Simulation summary

When W₂MoSi₆ [C2/m, no. 12] is calculated with GGA-PBE, the cell parameter a is 12.05 Å, the length of lattice vector b is 4.563 Å, the cell length c is 4.547 Å, the density is 8.548 g cm⁻³, the average nearest-neighbour interatomic distance is 2.606 Å and the conventional unit cell angle β is 100.7 °. We ran r²SCAN on substitutional germanium on the phosphorus site (site 3 of 3) in ordered InP₀.₅As₀.₅ [P1, no. 1] (substituted fraction x = 1/6) and found that its cell parameter a is 4.265 Å, its length of lattice vector b is 7.333 Å, its cell length c is 11.32 Å, its ⟨dNN⟩ (dopant site, 4-fold coordination) is 2.607 Å and its relative change in mean atomic volume is 0.976 %. When substitutional lithium on the zinc site in ordered Mg₀.₇₅Zn₀.₂₅O [Cmmm, no. 65] (substituted fraction x = 1/4) is calculated with GGA-PBE, the cell parameter a is 6.009 Å, the length of lattice vector b is 8.529 Å, the cell length c is 3.010 Å, the ⟨dNN⟩ (dopant site, 6-fold coordination) is 2.181 Å and the relative change in mean atomic volume is -0.941 %. When IrCo₂Ni [P2₁/m, no. 11] is calculated with GGA-PBE, the cell parameter a is 5.140 Å, the length of lattice vector b is 2.612 Å, the cell length c is 7.140 Å, the density is 12.78 g cm⁻³, the average nearest-neighbour interatomic distance is 2.495 Å and the conventional unit cell angle β is 90.34 °. We ran GGA-PBEsol on substitutional silicon on the aluminum site (site 2 of 5) in Co₂NiCu₂Al₅ [P4mm, no. 99] (10% Si substitution) and found that its cell parameter a is 2.856 Å, its cell length c is 14.60 Å, its ⟨dNN⟩ (dopant site, 14-fold coordination) is 2.654 Å and its relative change in mean atomic volume is -0.753 %. When substitutional antimony on the niobium site in Nb₂CN [P6̄m2, no. 187] (25% Sb substitution) is calculated with GGA-PBEsol, the cell parameter a is 3.053 Å, the cell length c is 6.178 Å, the ⟨dNN⟩ (dopant site, 6-fold coordination) is 2.668 Å and the relative change in mean atomic volume is 14.03 %. We ran GGA-PBE on substitutional gallium on the zinc site in ordered Mg₀.₂₅Zn₀.₇₅Te [P4̄3m, no. 215] (16.7% Ga substitution) and found that its cell parameter a is 6.319 Å, its ⟨dNN⟩ (dopant site, 4-fold coordination) is 2.803 Å and its relative change in mean atomic volume is 2.593 %. We ran r2SCAN+D3(BJ) on Mo₃Se₅Te [Cm, no. 8] and found that its cell parameter a is 13.38 Å, its length of lattice vector b is 3.344 Å, its cell length c is 10.20 Å, its density is 7.002 g cm⁻³, its average nearest-neighbour interatomic distance is 2.545 Å and its conventional unit cell angle β is 122.6 °. When GeSiO4 [Cmmm] is calculated with GGA-PBE, the cell parameter a is 6.129 Å, the length of lattice vector b is 6.203 Å and the cell length c is 2.798 Å. When Sn substituting for Si in Zn2SiO4 [I-42d] (1 in 4) is calculated with GGA-PBEsol, the cell parameter a is 7.082 Å, the cell length c is 6.618 Å, the ⟨dNN⟩ (dopant site, 4-fold coordination) is 1.958 Å and the relative change in mean atomic volume is 4.209 %. When substitutional cobalt on the palladium site in Ti₂PdZn [P4/mmm, no. 123] (-1% (001) epitaxial strain, dopant fraction 1/8) is calculated with GGA-PBEsol, the cell parameter a is 3.157 Å, the cell length c is 5.996 Å, the ⟨dNN⟩ (dopant site, 14-fold coordination) is 2.846 Å and the relative change in mean atomic volume is -0.697 %. When substitutional phosphorus on the silicon site in ordered Ge₀.₈₇₅Si₀.₁₂₅ [R3m, no. 160] (substituted fraction x = 1/4) is calculated with GGA-PBE, the cell parameter a is 4.065 Å, the cell length c is 39.67 Å, the ⟨dNN⟩ (dopant site, 4-fold coordination) is 2.482 Å and the relative change in mean atomic volume is 0.726 %. We ran GGA-PBEsol on a two-dimensional structure of HfSTe and found that its cell parameter a is 3.732 Å and its thickness between the outermost atoms is 3.200 Å. We ran LDA on LaN [Fm3̄m, no. 225] and found that its cell parameter a is 5.217 Å, its density is 7.155 g cm⁻³, its average nearest-neighbour interatomic distance is 2.608 Å and its average distance from La to its 6 nearest neighbors is 2.608 Å. Experimentally, it has a = 5.3 Å (NaCl type) and a density of 6.73 g/cm³ (cubic, 298 K). When ordered Sn₁.₅GeSi₀.₅N₄ [Pm, no. 6] is calculated with GGA-PBE, the cell parameter a is 8.402 Å, the length of lattice vector b is 3.242 Å and the cell length c is 8.437 Å. When substitutional germanium on the arsenic site in TlBPAs [R3m, no. 160] (7.69% Ge substitution) is calculated with GGA-PBEsol, the cell parameter a is 3.734 Å, the cell length c is 19.50 Å, the ⟨dNN⟩ (dopant site, 3-fold coordination) is 2.218 Å and the relative change in mean atomic volume is -0.460 %. We ran GGA-PBE on Ti₄GeC₃ [P4̄3m, no. 215] and found that its cell parameter a is 4.977 Å. When substitutional phosphorus on the selenium site in NiAsSe [P2₁3, no. 198] (substituted fraction x = 1/8) is calculated with GGA-PBE, the cell parameter a is 5.849 Å, the ⟨dNN⟩ (dopant site, 4-fold coordination) is 2.362 Å and the relative change in mean atomic volume is -1.576 %. We ran GGA-PBE on a (100)-oriented film of GaAl₂As₃ (approximately 10 Å thick, {110} in cubic notation) and found that its cell parameter a is 5.740 Å, its length of lattice vector b is 12.19 Å, its average nearest-neighbour interatomic distance is 2.467 Å and its thickness between the outermost atoms is 8.587 Å. When Pt₂TlS₃ [P3̄m1, no. 164] is calculated with GGA-PBE, the cell parameter a is 7.199 Å and the cell length c is 6.257 Å. We ran GGA-PBE on fcc Cu and found that its cell parameter a is 3.632 Å, its density is 8.811 g cm⁻³, its average nearest-neighbour interatomic distance is 2.568 Å and its shortest nearest-neighbor distance is 2.568 Å. Experiment gives it a = 3.61 Å (fcc, 298 K) and a density of 8.93 g/cm³ (cubic, 298 K). We ran LDA on InAlS₃ [P6₃/mmc, no. 194] and found that its cell parameter a is 3.909 Å, its cell length c is 15.12 Å, its density is 3.950 g cm⁻³, its average nearest-neighbour interatomic distance is 2.399 Å and its shortest nearest-neighbor distance is 2.257 Å. When PtNi6 [C2/m] is calculated with LDA, the cell parameter a is 10.61 Å, the length of lattice vector b is 2.532 Å, the cell length c is 6.047 Å, the density is 11.99 g cm⁻³, the average nearest-neighbour interatomic distance is 2.419 Å and the conventional unit cell angle β is 111.1 °. We ran rVV10 on ordered Sn₀.₅Ge₀.₅O [P4/nmm, no. 129] and found that its cell parameter a is 3.778 Å and its cell length c is 9.430 Å.